| compound | case | functional | remark | A_iso(⁸⁹Y) [MHz] | axial component b of the ⁸⁹Y hyperfine tensor (where A∥ = a + 2b) [MHz] |
|---|---|---|---|---|---|
| C-type yttria | vanadium substitutional on Y, charge -1, spin 3/2, on the Y site with 6 O at a mean 2.28 Å, about S6 symmetry, nucleus: Y with 6 O at 2.23 to 2.33 Å, 3.45 Å from the atom with the most spin, mean of 6 alike | HSE06 | hardly checked against measurements for such a metal; the isotropic part lacks core polarization | -0.74 | -0.09 |